DFT results

the reaction CHCHCHCHCHO* + O* → CHCHCHCCHO* + OH* on Ir(111) was studied in rev-vdW-DF2, where its stretched C-H bond length in the TS geometry (bond breaking) equals 1.33 Å, its H-O bond length in the transition state (forming bond) equals 1.32 Å, its magnitude of the TS imaginary frequency with the slab atoms held fixed equals 1312 cm^-1, its net adsorbate charge at the transition state from Bader analysis equals -1.11 e and its ZPE correction to the forward barrier equals -0.15 eV.
the reaction CH3C(CH)C(CH3)CHO* + O* → CH3C(C)C(CH3)CHO* + OH* on the Ru(10-15) surface was studied in rev-vdW-DF2, where its stretched C-H bond length in the TS geometry (bond breaking) equals 1.35 Å, its H-O bond length in the transition state (forming bond) equals 1.28 Å, its magnitude of the TS imaginary frequency with the slab atoms held fixed equals 1433 cm^-1, its net adsorbate charge at the transition state from Bader analysis equals -1.62 e and its ZPE correction to the forward barrier equals -0.14 eV.
Within rev-vdW-DF2, HCO(a) → CO(a) + H(a) on the Mo(321) facet is found to have a stretched C-H bond length in the TS geometry (bond breaking) of 1.51 Å, a magnitude of the TS imaginary frequency with the slab atoms held fixed of 812 cm^-1, a net adsorbate charge at the transition state from Bader analysis of -1.33 e and a ZPE correction to the forward barrier of -0.17 eV.
the reaction iPr-amd* → CH3CH(CH2)NC(CH3)NCH(CH3)CH3* + H* on Co(0001) (iPr-amd: N,N'-diisopropylacetamidinate) was studied in rev-vdW-DF2, where its stretched C-H bond length in the TS geometry (bond breaking) equals 1.58 Å, its magnitude of the TS imaginary frequency with the slab atoms held fixed equals 866 cm^-1, its net adsorbate charge at the transition state from Bader analysis equals -0.89 e and its ZPE correction to the forward barrier equals -0.19 eV.